Calculated properties

Formula; Case; Functional; Remark; Base-10 logarithm of the first-order rate constant in s⁻¹ for reaction of the adsorbed reactant at 25 °C; Base-10 logarithm of the first-order rate constant in s⁻¹ for reaction of the adsorbed reactant at 250 °C; Base-10 logarithm of the first-order rate constant in s⁻¹ for reaction of the adsorbed reactant at 600 °C
hydroxylated α-cristobalite SiO2(101) (4.9 OH/nm², single silanols); etch step (*O)3Si(SH) + H2O(g) → (*O)2Si(OH)(SH) + *OH (H2O breaking the Si-O back bond), lateral cell size: 1.63 nm²; transition-state theory on HSE06-D3(BJ)//r²SCAN+rVV10 with a ωB97M-V cluster correction; r2SCAN+rVV10 missed its lab check on barriers; -21.4; -7.0; 0.6